DFT results

Mo2TiNb2 [I4/mmm] by PET-OMat-S (machine-learned potential) -> elastic constant C44 29.04 GPa, Poisson's ratio (Hill average) 0.401, longitudinal speed of sound in a polycrystal 5.225 km/s, transverse speed of sound in a polycrystal 2.124 km/s, elastic Debye temperature 279.0 K
Mn2Ta3 [R-3m] by PET-OMat-S (machine-learned potential) -> elastic constant C44 97.18 GPa, Poisson's ratio (Hill average) 0.336, longitudinal speed of sound in a polycrystal 4.750 km/s, transverse speed of sound in a polycrystal 2.360 km/s, elastic Debye temperature 317.9 K
GaPd2Mg [P4/mmm] by SevenNet-l3i5 (machine-learned potential) -> elastic constant C44 38.64 GPa, Poisson's ratio (Hill average) 0.396, longitudinal speed of sound in a polycrystal 4.531 km/s, transverse speed of sound in a polycrystal 1.878 km/s, elastic Debye temperature 253.9 K
Hg2Zn3SeTe4 [R3m] by GGA-PBEsol -> elastic constant C44 16.78 GPa, Poisson's ratio (Hill average) 0.326, longitudinal speed of sound in a polycrystal 3.308 km/s, transverse speed of sound in a polycrystal 1.680 km/s, elastic Debye temperature 181.7 K
AuSrBaSb [F-43m] by GGA-PBEsol -> elastic constant C44 17.24 GPa, Poisson's ratio (Hill average) 0.280, longitudinal speed of sound in a polycrystal 3.051 km/s, transverse speed of sound in a polycrystal 1.688 km/s, elastic Debye temperature 177.5 K
MoWTa2N4 [P3m1] by PET-OMAD-S (machine-learned potential) -> elastic constant C44 229.1 GPa, Poisson's ratio (Hill average) 0.244, longitudinal speed of sound in a polycrystal 6.639 km/s, transverse speed of sound in a polycrystal 3.863 km/s, elastic Debye temperature 587.2 K
La2Y2Pt2O [I4/mmm] by GGA-PBEsol -> elastic constant C44 20.60 GPa, Poisson's ratio (Hill average) 0.361, longitudinal speed of sound in a polycrystal 3.886 km/s, transverse speed of sound in a polycrystal 1.814 km/s, elastic Debye temperature 215.4 K
Ga7P3Bi2Sb2 [R3m] by GGA-PBEsol -> elastic constant C44 25.99 GPa, Poisson's ratio (Hill average) 0.288, longitudinal speed of sound in a polycrystal 4.037 km/s, transverse speed of sound in a polycrystal 2.202 km/s, elastic Debye temperature 248.1 K
LaSc2S3 [P-3m1] by PET-OMat-S (machine-learned potential) -> elastic constant C44 70.12 GPa, Poisson's ratio (Hill average) 0.285, longitudinal speed of sound in a polycrystal 5.778 km/s, transverse speed of sound in a polycrystal 3.166 km/s, elastic Debye temperature 386.3 K
PbSrS2O8 [P-3m1] by MACE-MPA-0 (machine-learned potential) -> elastic constant C44 19.61 GPa, Poisson's ratio (Hill average) 0.376, longitudinal speed of sound in a polycrystal 3.828 km/s, transverse speed of sound in a polycrystal 1.708 km/s, elastic Debye temperature 224.5 K
ZnCaBr2 [R-3m] by HSE -> elastic constant C44 -0.06 GPa
NbPd2Cu [P4/mmm] by PET-OMat-S (machine-learned potential) (remark: doubtful: the cell is unstable against strain in DFT) -> elastic constant C44 6.50 GPa, Poisson's ratio (Hill average) 0.445, longitudinal speed of sound in a polycrystal 4.153 km/s, transverse speed of sound in a polycrystal 1.310 km/s, elastic Debye temperature 179.1 K